Simulation summary

1. CH$_3$OH* → CH$_2$OH* + H* on Ru(10$\bar{1}$5): rev-vdW-DF2 C-H distance in the transition state (breaking bond) 1.45 Å, magnitude of the transition state's imaginary frequency (rigid slab) 852 cm-1, net Bader charge on the adsorbate in the transition state -0.10 e, zero-point correction to the forward barrier -0.17 eV